Calculated properties

According to r2SCAN+rVV10, an unsupported 6-cation-layer (111) slab cleaved from ferroelectric o-HfO2 (Pca21) (polar c axis, 1 OH⁻ and 1 H⁺ on the positive and negative faces respectively, doping 2 Al_Hf and 1 O vacancy per 45 Å², dopants in the slab center) (remark: not checked against measurements; the doped film is only metastable) has a mean effective coordination number (ECoN) of Al of 4.4, an average bond length around aluminum of 1.846 Å, an avg. Al partial charge (Bader) of 2.51 e, a minimum Al–Al separation of 5.02 Å, a shortest Al–V_O distance of 2.20 Å and an average change in host bond vectors far from the dopant sites of 0.08 Å.